Simulation summary

Formula; Case; Functional; Isotropic hyperfine parameter a for ¹¹B [MHz]; b(¹¹B) (A∥ = a + 2b) [MHz]; ¹¹B nuclear quadrupole coupling eQV_zz/h [MHz]; Integrated spin magnetization in the atom's Voronoi volume [electrons]
h-boron nitride; N on the B site next to a missing B atom, at the measured lattice, charge +1, spin 1, about C2v symmetry, nucleus: B with 3 N at 1.43 to 1.47 Å, 2.51 Å from the atom with the most spin, mean of 2 alike; PBEsol on HSE06 geometries; -1.16; -0.58; 3.22; 0.024